DFT results

Formula & System & Functional & Remark & Electric quadrupole coupling constant C_Q of the O-17 nucleus [MHz] \\
\hline
amorphous InGaZnO4 & O atom (bonded to 1 Ga and 2 Zn; 3.46 Å from the defect) at an O vacancy holding one H (charge +1; as H on metal; the missing O was bonded to 1 In, 1 Ga and 1 Zn; nearest metals Zn at 1.9 Å, Ga at 2.0 Å, In at 2.2 Å, Ga at 2.6 Å and Ga at 2.9 Å) & LAK on r2SCAN geometries & such values missed their lab check; a learned potential made the glass; the sign means little, as η is near 1 & -3.23 \\